DFT results

We ran PBE on SrCaRu2O6 (space group I-42m, tetragonal) (-1.2% biaxial strain in the (001) plane) and found that its a-axis lattice constant is 5.423 Å, its lattice parameter c is 8.069 Å, its ρ is 5.959 g/cc, its mean nearest-neighbour distance is 2.086 Å, its distance from strontium to the closest atom in its first coordination shell is 2.552 Å and its longest Sr bond length in the first coordination shell is 2.712 Å.
We ran PBE on RuCoNiPdSi8 (space group R3m, rhombohedral) and found that its a-axis lattice constant is 3.894 Å, its lattice parameter c is 39.38 Å, its ρ is 5.297 g/cc and its mean nearest-neighbour distance is 2.371 Å.
We ran PBE+U on Cd2Fe2Ta2O9 (space group P-3c1, trigonal) and found that its a-axis lattice constant is 5.516 Å and its lattice parameter c is 14.29 Å.
We ran PBE on cubic GaN and found that its a-axis lattice constant is 4.549 Å, its ρ is 5.908 g/cc and its mean nearest-neighbour distance is 1.970 Å. Measurements on GaN (F-43m) find a = 4.54 Å (zincblende, transmission electron microscopy) and a density of 6.095 g/cm³ (zincblende).